compound	system	method	remark	segregation energy referenced to dopants in the middle of the film (negative when segregation is favored) [eV per Gd]
a free-standing (100) film of 6 cation layers cut from polar orthorhombic (Pca21) HfO2	polar axis c, 1×2 cell, bare, doped with 2 Gd for Hf and 1 O vacancy per 51 Å² cell, dopants in the second cation layer	one-shot HSE06 on r2SCAN+rVV10 orbitals and geometries	the same calculation in r2SCAN+rVV10 missed its lab check; the doped film is only metastable with the dopants in the middle	-0.172
t-ZrO₂ (101) slab in vacuum (P42/nmc, 6 cation layers)	3.6 × 3.6 × 5.2 Å cell setting, bare surfaces, 2 Zr replaced by Gd in the 2nd cation layer and 1 O removed from the slab per 45 Å² cell	r2SCAN on r2SCAN+rVV10 geometries	the same calculation in r2SCAN+rVV10 missed its lab check; the doped film is only metastable with the dopants in the middle	-0.437
freestanding (-111)-oriented monoclinic Hf₀.₅Zr₀.₅O₂ (P21/c) thin film with a thickness of 6 cation layers	Hf and Zr in alternate planes, bare, doped with 2 Gd for Hf and 1 O vacancy per 44 Å² cell, dopants in the second cation layer	PBEsol on r2SCAN+rVV10 geometries	the same calculation in r2SCAN+rVV10 missed its lab check; includes a move of the O vacancy to the surface	-0.508